| Compound | Case | Theory | Remark | Mean optical permittivity |
|---|---|---|---|---|
| polar Pca2₁ HfO2 with cation-site fractions of 3.12% Sr and 6.25% Nb | stress-free, Hf29Nb2SrO64 SQS supercell, one configuration | HSE | not checked against measurements | 4.49 |
| Sr/Mo co-substituted HfO2 (monoclinic, P21/c) with cation fractions of 3.12% and 3.12%, respectively | stress-free, Hf30SrMoO64 SQS supercell, one configuration | r²SCAN | not checked against measurements | 4.67 |
| N,H-codoped polar orthorhombic ZrO2 (Pca2_1) with N on 1.56% and H on 1.56% of the anion sites | fully relaxed Zr32O62NH supercell | r²SCAN | not checked against measurements | 5.11 |
| polar orthorhombic ZrO2 (space group Pca2_1) with 3.12% of the cations replaced by Y and 1.56% of the anions replaced by H | stress-free, Zr31YO63H SQS supercell, one configuration | r²SCAN | not checked against measurements | 5.01 |